DFT results

Formula & Space group & Method & Remark & a [Å] & Cell length b [Å] & Lattice constant c [Å] \\
\hline
WMo$_{3}$Se$_{6}$Te$_{2}$ & Pm & r²SCAN+rVV10 & - & 5.811 & 3.361 & 13.52 \\
InSn & Pmmn & DFT (PBEsol) & doubtful: the k-mesh, or the interpolation on it, may be too coarse & 3.482 & 4.454 & 6.713 \\